Simulation summary

Formula; Space group; Functional; Result
monoclinic Rb2NaAl2P3O12; P21/c, No. 14; HSE; calculated E_gap 6.7 eV
Rb3LuSb2O6; P-3m1; r2SCAN shifted to the HSE06 gap; "photon energy at which the direct absorption coefficient reaches 1 μm⁻¹ 4.11 eV; calculated offset of the absorption onset above the band gap 0.38 eV; photon energy at which the direct absorption coefficient reaches 10 μm⁻¹ 4.40 eV; linear absorption coefficient (direct transitions, 589 nm) 0.00 per μm; ideal solar cell efficiency for a 0.5 μm thick absorber with direct absorption only 0.0 %"